Simulation summary

We ran r²SCAN on Al1 Cu3 (Pm-3n) and found that its mean Bader basin volume (Cu) is 13.9 Å³ and its mean Bader basin volume (Al) is 7.3 Å³.

We ran r²SCAN on Ca2 Nb1 O6 Sc1 (P21/c) and found that its mean electron mass is 1.10 electron masses.

When Ba1 Ca4 Co2 N4 (P4/ncc) is calculated with r²SCAN, the electron mass (in the ab plane) is 2.1 m_e and the electron mass (along c) is 1.9 m_e.

When Gd1 Ir1 Ru1 Si2 (I-4m2) is calculated with r²SCAN, the states at the Fermi level is 0.31 per eV per atom.

We ran r²SCAN+rVV10 on Au1 Nb2 S4 (P3m1) and found that its electrons per atom (filled shells, Au 5d) is 9.6, its band centre from the Fermi level (filled shells, Au 5d) is -3.83 eV, its electrons per atom (filled shells, Nb 4d) is 4.1, its band centre from the Fermi level (filled shells, Nb 4d) is -3.08 eV, its electrons per atom (filled shells, S 3p) is 4.4 and its band centre from the Fermi level (filled shells, S 3p) is -3.76 eV.

We ran r²SCAN on Au5 Pd6 Sn1 (Immm) and found that its interband ε2 (3 eV) is 9.2 and its interband ε2 (5 eV) is 5.5.

When Au2 Ga2 Gd1 Zr1 (P-6m2) is calculated with r²SCAN, the electrons per atom (filled shells, Au 5d) is 9.5, the band centre from the Fermi level (filled shells, Au 5d) is -5.37 eV, the electrons per atom (filled shells, Ga 4s) is 1.2, the band centre from the Fermi level (filled shells, Ga 4s) is -6.98 eV, the electrons per atom (filled shells, Ga 4p) is 2.5 and the band centre from the Fermi level (filled shells, Ga 4p) is -3.00 eV.

We ran r²SCAN on TiPtZn2 (F-43m) and found that its energy of formation is -0.60 eV per atom.

When La2NiIrO6 (P21/c) is calculated with r²SCAN+U shifted to the HSE06 gap, the calculated onset above band gap is 0.05 eV, the onset of direct absorption at 10 per μm is 1.59 eV, the direct absorption at 589 nm is 1.4 per μm and the efficiency of an ideal solar cell 0.5 μm thick by direct absorption is 23.2 %.

We ran r²SCAN+rVV10 on Bi4 Ir1 Pt1 (P2/m) and found that its states at the Fermi level is 0.60 per eV per atom.

When B4 W1 (P63/mmc) is calculated with r²SCAN, the resistivity times mean free path along worst axis is 63.1 ×10⁻¹⁶ Ω m².

We ran r²SCAN shifted to the HSE06 gap on Ag1 Cr1 O6 Te1 (Cc) and found that its refractive index at long wavelengths is 2.80, its electronic permittivity is 7.83, its refractive index at 589 nm is 4.08, its birefringence at long wavelengths is 0.679, its birefringence at 589 nm is 1.943 and its onset of direct absorption at 1 per μm is 1.87 eV.